{"formula": "tetragonal TlHBr₂", "sg": "#140", "case": "(100)-oriented surface, 11.0 Å thick film", "xc": "HISS", "remark": "doubtful: it includes the strain energy of another functional's geometry", "E_surf [J/m2]": 0.04}
{"formula": "Ga₂MnMg₆", "case": "film, in (10-10) orientation,, ca. 14 Å thick, in the ordered crystal's own setting, outermost Ga sites occupied by Al", "xc": "PBEsol", "mean nearest-neighbour distance [Å]": 2.855, "height difference Δz between the highest and lowest atoms [Å]": 12.01, "distance from a substituted site to the nearest host atom in the film [Å]": 2.860}
{"formula": "tetragonal Zn₄CdSSe₄", "sg": "#119", "case": "(100)-oriented surface, 8.0 Å thick film", "xc": "LDA", "calculated band gap Eg [eV]": 1.57}
{"formula": "tetragonal NiVLaP₂", "sg": "#119", "case": "Ca incorporated on the La sublattice (Ca_{La}), sublattice concentration 1/5", "xc": "HSE06", "electronic density of states near the Fermi level (within about 0.4 eV) [states/eV per atom]": 0.203, "near-EF spin polarization [%]": 70.54, "net magnetic moment of the simulation cell (spin only) [μB]": 8.897, "largest single-site spin moment (m_max) [μB]": 1.802}
{"formula": "orthorhombic Pt₃NiCo₂Cr₂", "sg": "#69", "xc": "r2SCAN", "remark": "doubtful: the cell isn't fully relaxed", "electronic density of states near the Fermi level (within about 0.4 eV) [states/eV per atom]": 0.931, "near-EF spin polarization [%]": 22.15, "polycrystalline shear modulus in the Voigt-Reuss-Hill approximation [GPa]": 48.55, "Hill-averaged Young's modulus [GPa]": 125.8, "highest Gamma-point phonon wavenumber of the calculated cell [1/cm]": 282.8, "largest single-site spin moment (m_max) [μB]": 3.068}
{"formula": "monoclinic SnPbSSe", "sg": "#8", "case": "neutral S antisite on the Sn site (S_{Sn}) (site 1 of 2), vs. pure elements, 36 atoms/cell", "xc": "r2SCAN", "remark": "doubtful", "E_form [eV]": 1.47}
{"formula": "cubic Al₇Ta", "sg": "#225", "case": "neutral Al antisite on the Ta site (Al_{Ta}), cell size N_atoms = 64", "xc": "r2SCAN", "electronic density of states near the Fermi level (within about 0.4 eV) [states/eV per atom]": 0.527}
{"formula": "cubic Mn₂NbZr", "sg": "#225", "case": "(110)-oriented surface, 4.4 Å thick film", "xc": "PBEsol+DMFT", "highest long-lived on-site d-electron moment in the paramagnetic (PM) phase [μB]": 1.831, "largest equal-time local magnetic moment of any d shell [μB]": 2.656, "quasiparticle mass renormalisation": 3.157}